First-principles data

r2SCAN predicts that an In atom (bonded to 6 O; 3.66 Å from the defect) at an O vacancy holding one H (charge +1; as H on metal; the missing O was bonded to 2 In and 1 Ga; nearest metals Ga at 1.9 Å, In at 2.2 Å, In at 2.4 Å, Ga at 3.0 Å and Ga at 3.4 Å) in amorphous In-Ga oxide (In:Ga = 1:2) (remark: not checked against measurements; a learned potential made the glass; without the cell's charged background, about 0.2 eV higher per unit of positive charge; with the core hole its sign may differ) has an In 1s XPS binding energy shift (initial-state approximation) referenced to the mean of all In sites in the defect-free film of 0.28 eV and an initial-state contribution to the In 1s binding energy shift, referenced to the same atom with no defect present of -0.23 eV.

r2SCAN gives an In atom (bonded to 5 O; 3.57 Å from the defect) at an O vacancy (charge 0; the missing O was bonded to 2 In and 1 Ga; nearest metals Ga at 1.6 Å, In at 1.8 Å, In at 2.4 Å, Ga at 3.4 Å and In at 3.6 Å) in amorphous InGaZnO4 of low density (4.75 g/cm³) (remark: not checked against measurements; a learned potential made the glass; with the core hole its sign may differ) an In 1s XPS binding energy shift (initial-state approximation) referenced to the mean of all In sites in the defect-free film of -0.09 eV and an initial-state contribution to the In 1s binding energy shift, referenced to the same atom with no defect present of 0.10 eV.

r2SCAN gives an In atom (bonded to 5 O; to 6 O without the defect; 2.48 Å from the defect) at an O vacancy holding one H (charge +1; as H on metal; the missing O was bonded to 2 In and 2 Zn; nearest metals Zn at 1.8 Å, In at 2.1 Å, In at 2.5 Å, Zn at 2.6 Å and In at 3.1 Å) in amorphous In-Ga-Zn oxide (In:Ga:Zn = 3:1:2) (remark: not checked against measurements; a learned potential made the glass; without the cell's charged background, about 0.2 eV higher per unit of positive charge; with the core hole its sign may differ) an In 1s XPS binding energy shift (initial-state approximation) referenced to the mean of all In sites in the defect-free film of -0.12 eV and an initial-state contribution to the In 1s binding energy shift, referenced to the same atom with no defect present of 0.17 eV.

r2SCAN predicts that an In atom (with a share of the trapped electrons; neighbours O at 2.06, 2.20, 2.25 and 2.38 Å; nearest metal In at 2.92 Å; 1.62 Å from the defect) at an O vacancy holding one H (charge -1; as H on metal; the missing O was bonded to 3 In and 1 Ga; nearest metals In at 1.6 Å, In at 1.7 Å, In at 2.5 Å, In at 3.3 Å and In at 3.4 Å) in amorphous In-Ga-Zn-O (In:Ga:Zn = 4:1:1) (remark: not checked against measurements; a learned potential made the glass; it may ionize in a larger cell; metals trap two of the electrons, and in HSE06 such forms are almost never as stable as charge +1; without the cell's charged background, about 0.2 eV higher per unit of positive charge; with the core hole its sign may differ) has an In 1s XPS binding energy shift (initial-state approximation) referenced to the mean of all In sites in the defect-free film of -0.12 eV and an initial-state contribution to the In 1s binding energy shift, referenced to the same atom with no defect present of -0.12 eV.

r2SCAN gives an In atom (bonded to 5 O; 3.14 Å from the defect) at interstitial H (charge -1; as a hydroxyl; nearest metals In at 2.5 Å, In at 2.5 Å, In at 2.8 Å, In at 3.0 Å and In at 3.1 Å) in amorphous In-Ga-O with In:Ga = 3:1 (remark: not checked against measurements; a learned potential made the glass; it may ionize in a larger cell; metals trap two of the electrons, and in HSE06 such forms are almost never as stable as charge +1; includes a lasting rearrangement of the glass; without the cell's charged background, about 0.2 eV higher per unit of positive charge; with the core hole its sign may differ) an In 1s XPS binding energy shift (initial-state approximation) referenced to the mean of all In sites in the defect-free film of 0.02 eV and an initial-state contribution to the In 1s binding energy shift, referenced to the same atom with no defect present of 0.24 eV.

r2SCAN predicts that an In atom (bonded to 5 O; 3.97 Å from the defect) at an O vacancy holding two H (charge +2; as one H on metal and a hydroxyl; the missing O was bonded to 2 Ga and 1 Zn; nearest metals Ga at 1.8 Å, Ga at 1.9 Å, Zn at 2.1 Å, Ga at 2.5 Å and Ga at 3.7 Å) in amorphous In-Ga-Zn-O (In:Ga:Zn = 2:1:1) (remark: not checked against measurements; a learned potential made the glass; without the cell's charged background, about 0.2 eV higher per unit of positive charge; with the core hole its sign may differ) has an In 1s XPS binding energy shift (initial-state approximation) referenced to the mean of all In sites in the defect-free film of -0.05 eV and an initial-state contribution to the In 1s binding energy shift, referenced to the same atom with no defect present of 0.18 eV.

r2SCAN predicts that an In atom (bonded to 6 O; 3.92 Å from the defect) at an O vacancy holding one H (charge -1; as H on metal; the missing O was bonded to 1 In and 3 Zn; nearest metals Zn at 1.6 Å, Zn at 1.8 Å, In at 2.0 Å, Zn at 2.1 Å and Zn at 3.5 Å) in amorphous In-Ga-Zn-O (In:Ga:Zn = 1:1:4) (remark: not checked against measurements; a learned potential made the glass; it may ionize in a larger cell; metals trap two of the electrons, and in HSE06 such forms are almost never as stable as charge +1; without the cell's charged background, about 0.2 eV higher per unit of positive charge; with the core hole its sign may differ) has an In 1s XPS binding energy shift (initial-state approximation) referenced to the mean of all In sites in the defect-free film of -0.03 eV and an initial-state contribution to the In 1s binding energy shift, referenced to the same atom with no defect present of 0.06 eV.

r2SCAN gives an In atom (bonded to 5 O; 3.38 Å from the defect) at interstitial H (charge -1; as H on metal; nearest metals In at 2.0 Å, In at 2.0 Å, In at 2.6 Å, In at 2.8 Å and In at 3.4 Å) in amorphous In2O3 (remark: not checked against measurements; a learned potential made the glass; usually not the lowest form at this charge; without the cell's charged background, about 0.2 eV higher per unit of positive charge; with the core hole its sign may differ) an In 1s XPS binding energy shift (initial-state approximation) referenced to the mean of all In sites in the defect-free film of 0.17 eV and an initial-state contribution to the In 1s binding energy shift, referenced to the same atom with no defect present of -0.03 eV.

r2SCAN predicts that an In atom (bonded to 5 O; 3.67 Å from the defect) at an O vacancy (charge +2; the missing O was bonded to 2 In and 1 Zn; nearest metals In at 2.6 Å, In at 2.6 Å, Zn at 2.9 Å, Ga at 3.1 Å and In at 3.5 Å) in amorphous In-Ga-Zn-O (In:Ga:Zn = 3:1:1) (remark: not checked against measurements; a learned potential made the glass; includes a lasting rearrangement of the glass; without the cell's charged background, about 0.2 eV higher per unit of positive charge; with the core hole its sign may differ) has an In 1s XPS binding energy shift (initial-state approximation) referenced to the mean of all In sites in the defect-free film of -0.13 eV and an initial-state contribution to the In 1s binding energy shift, referenced to the same atom with no defect present of -0.02 eV.

r2SCAN gives an In atom (bonded to 5 O; 3.08 Å from the defect) at interstitial H (charge -1; as a hydroxyl; nearest metals Zn at 2.5 Å, In at 2.7 Å, Ga at 2.7 Å, Ga at 2.9 Å and Ga at 3.0 Å) in amorphous In-Ga-Zn-O (In:Ga:Zn = 2:1:2) (remark: not checked against measurements; a learned potential made the glass; it may ionize in a larger cell; metals trap two of the electrons, and in HSE06 such forms are almost never as stable as charge +1; includes a lasting rearrangement of the glass; without the cell's charged background, about 0.2 eV higher per unit of positive charge; with the core hole its sign may differ) an In 1s XPS binding energy shift (initial-state approximation) referenced to the mean of all In sites in the defect-free film of -0.31 eV and an initial-state contribution to the In 1s binding energy shift, referenced to the same atom with no defect present of -0.10 eV.

r2SCAN gives an In atom (bonded to 5 O; 3.72 Å from the defect) at an O vacancy (charge +2; the missing O was bonded to 4 In; nearest metals In at 2.2 Å, In at 2.5 Å, In at 2.6 Å, In at 2.6 Å and In at 3.7 Å) in amorphous In-Ga-Zn-O (In:Ga:Zn = 10:1:1) (remark: not checked against measurements; a learned potential made the glass; without the cell's charged background, about 0.2 eV higher per unit of positive charge; with the core hole its sign may differ) an In 1s XPS binding energy shift (initial-state approximation) referenced to the mean of all In sites in the defect-free film of 0.47 eV and an initial-state contribution to the In 1s binding energy shift, referenced to the same atom with no defect present of 0.36 eV.

r2SCAN gives an In atom (with a share of the trapped electrons; neighbours O at 2.11, 2.14, 2.26 and 2.46 Å; nearest metal In at 2.83 Å; 1.69 Å from the defect) at an O vacancy holding one H (charge -1; as H on metal; the missing O was bonded to 3 In and 1 Zn; nearest metals In at 1.7 Å, In at 2.3 Å, In at 2.5 Å, In at 2.5 Å and Zn at 3.5 Å) in amorphous In-Zn oxide (In:Zn = 1:1) (remark: not checked against measurements; a learned potential made the glass; it may ionize in a larger cell; metals trap two of the electrons, and in HSE06 such forms are almost never as stable as charge +1; without the cell's charged background, about 0.2 eV higher per unit of positive charge; with the core hole its sign may differ) an In 1s XPS binding energy shift (initial-state approximation) referenced to the mean of all In sites in the defect-free film of 0.17 eV and an initial-state contribution to the In 1s binding energy shift, referenced to the same atom with no defect present of -0.21 eV.